Computed values

cation-deficient wurtzite Al<sub>0.75</sub>Sc<sub>0.25</sub>N with 2.08% of cation sites vacant to compensate Si on 6.25% of cation sites ((0001) epitaxial film, 0% biaxial strain, alloy modeled by one Al<sub>32</sub>Sc<sub>12</sub>Si<sub>3</sub>N<sub>48</sub> SQS) was studied in r2SCAN+rVV10, where its mean Born effective charge of aluminum at right angles to the c axis equals 2.62 e, its mean c-axis Born effective charge of Al equals 2.73 e, its mean Born effective charge of scandium at right angles to the c axis equals 3.00 e, its mean c-axis Born effective charge of Sc equals 3.29 e, its mean Born effective charge of silicon at right angles to the c axis equals 3.20 e and its mean c-axis Born effective charge of Si equals 3.39 e.
wurtzite AlN alloyed with Sb at 16.7% of the cation sites (0 GPa, Al<sub>40</sub>Sb<sub>8</sub>N<sub>48</sub> quasirandom supercell, single configuration) was studied in r2SCAN+rVV10, where its mean Born effective charge of aluminum at right angles to the c axis equals 2.72 e, its mean c-axis Born effective charge of Al equals 2.82 e, its mean Born effective charge of antimony at right angles to the c axis equals 3.09 e, its mean c-axis Born effective charge of Sb equals 3.49 e, its mean Born effective charge of nitrogen at right angles to the c axis equals -2.78 e and its mean c-axis Born effective charge of N equals -2.93 e.